Simulation summary

RuTi intermetallic (Pm-3m), Mn impurity, rich limits set by the pure elements or spontaneous vacancies, ignoring other compounds by optB86b-vdW on r2SCAN geometries (remark: the same calculation in r2SCAN missed its lab check; may not be converged with the cell's size; this route is in doubt) -> equilibrium activation energy Q for diffusion via Ti vacancies in the Ru-rich limit, measured from its lowest-energy site 4.72 eV, equilibrium activation energy Q for diffusion via Ti vacancies in the Ti-rich limit, measured from its lowest-energy site 8.73 eV